ωB97M-V//r²SCAN+rVV10 with a CCSD(T) cluster correction run on α-cristobalite SiO2(101) with mixed OSiMe3/OH termination (2.4 and 2.4 nm⁻², respectively), etch step (*O)Si(CH3)3 + HF(g) + NH3(g) → *OH + NH3(g) + SiF(CH3)3(g) (HF breaking the last Si-O back bond, with NH3 as the proton's relay), surface area of 1.63 nm² per cell (remark: not checked against measurements; a proton is already shared or passed in the adsorbed state) finished: initial-state coadsorption energy E_coads for both molecules (negative values indicate binding) = -1.28 eV
HSE06-D3(BJ)//r²SCAN+rVV10 with a ωB97M-V cluster correction run on amorphous Si3N4 slab bearing 4.3 NH2 and 4.3 NH per square nanometer of surface, etch step (*N)3SiF + HF(g) + H2O(g) → (*N)2SiF2 + *NH + H2O(g) (HF breaking the Si-N back bond, with H2O as the proton's relay), Si center, neighbors before reaction F (1.61 Å), N (1.74 Å), N (1.74 Å) and N (1.75 Å), scission of the 1.74 Å bond, 1.16 nm² cell (remark: not checked against measurements; one patch of a glass that a learned potential made; one site of one small amorphous model; the surface is metastable, as it has a lower form) finished: E(slab with both reactants co-adsorbed) − E(slab) − ΣE(isolated molecules) = -1.45 eV